DFT results

formula, space group, case, functional, remark, calculated E_g [eV]
Cd9Li, P4/mmm, on the lattice of Ag9Li, HSE06, doubtful: it relaxed to a cell whose proportions differ from the given one's by over 8%, 0.0
CdZrN2, R-3m, -, r2SCAN+SOC, -, 2.0